formula  symmetry  functional  ΔHf [eV atom⁻¹]
ZrCeSr2O6  R3  r2SCAN  -3.46
Nb2Zr7N9  Fm-3m  r2SCAN  -1.76